formula & symmetry & system & theory & remark & result \\
\hline
monoclinic AlSiTe$_{3}$ & C2/m, no. 12 & biaxial ε$_{∥}$ = +0.5%, (001) plane & r2SCAN+rVV10 & - & lowest zone-center optical phonon frequency (negative if imaginary) 67.11 cm^-1 \\
SrB2Te4 & Cccm & - & r²SCAN & doubtful & directional harmonic mean hole mass ⟨1/m$_{h}$*⟩⁻¹ 0.450 m0 \\